Hf(NH)Cl3 adsorbed on the Hf/N-terminated HfN(100) surface / r²SCAN+rVV10//rev-vdW-DF2 (remark: the same calculation in rev-vdW-DF2 missed its lab check) / formation energy w.r.t. Hf(s) + HCl(g) + NH3(g) + H2(g) -9.95 eV
F on O's site in amorphous In-Zn oxide (In:Zn = 5:1), at an O site originally bonded to Zn at 1.93 Å, In at 2.10 Å, In at 2.14 Å, Fermi level at the conduction band minimum, against ½F2 and ½O2 / DD-PBE0 (remark: a learned potential made the glass; not checked against measurements; one site in one model) / E_f (q = +1) -1.84 eV